Simulation summary

KCdClBr2 in P21/m, on the lattice of RbCdClBr2 | ωB97X | computed min. direct gap: 8.765 eV
rhombohedral As2 Ga4 P1 Sb1 in R3m, rhombohedral | HSE06 | V/N: 23.7 Å3/atom
monoclinic As2 Cd1 P2 Pb1 Sr4 in Pm, monoclinic | LDA | V/N: 27.5 Å3/atom
tetragonal Ga1 N1 Sr1 in P4/nmm, tetragonal, uniaxial strain ε = -3% along [100] | MACE-MPA-0 (machine-learned potential) | E_strain: 4.177 meV/atom | stress along the uniaxial loading direction (positive for tension): -2.330 GPa
orthorhombic As1 Cs2 In1 in Amm2, orthorhombic | PET-MAD-S 1.6 (machine-learned potential) | V/N: 42.8 Å3/atom
defect chalcopyrite manganese gallium sulfide, (001) in-plane biaxial strain of +3% | SevenNet-0 (machine-learned potential) | E_strain: 5.365 meV/atom | average of the two in-plane principal stresses (tension taken as positive): 1.245 GPa
tetragonal Se1 Si2 Te1 Zr2 in P4mm, tetragonal | r2SCAN-L | density of states within about 0.2 eV of the Fermi energy: 0.149 states/eV per atom
monoclinic Ga2 Li2 S3 Se1 in C2, monoclinic, +6.75% [001]/[010] shear strain | HSE06 | computed band gap E_g: 3.89 eV
orthorhombic Br3 Cl1 Cs2 Pd1 in Amm2, orthorhombic | PBEsol | V/N: 39.4 Å3/atom
tetragonal Au1 Ca4 Zn1 in P4/mmm, tetragonal | r2SCAN | bulk resistivity × MFP, c direction: 15.83 10⁻¹⁶ Ω m²
TiAlC2 in P-6m2 | optB88-vdW | V/N: 11.8 Å3/atom
monoclinic C3 Ge1 Si5 Sn3 in Cm, monoclinic, (001) in-plane biaxial strain of -1.5% | r2SCAN+D3(BJ)-ATM | V/N: 17.7 Å3/atom
Ga3AlP2Sb2 in R3m | r2SCAN+SOC | E_f: -0.31 eV per atom
Sr4SbAs in Cmcm | OFR2 | E_f: -0.94 eV per atom
tetragonal Cd1 Hg2 Se5 Zn2 in I-4m2, tetragonal | PET-OMAD-S (machine-learned potential) | B_0: 55 GPa
PdRuGe in P63/mmc | r2SCAN | density of states within about 0.2 eV of the Fermi energy: 0.728 states/eV per atom | direction-averaged Drude plasma frequency: 4.112 eV | ω_p ∥ c: 4.371 eV | ρ_0λ averaged over transport directions: 11.43 10⁻¹⁶ Ω m² | in-plane ρλ product: 14.01 10⁻¹⁶ Ω m² | bulk resistivity × MFP, c direction: 8.349 10⁻¹⁶ Ω m²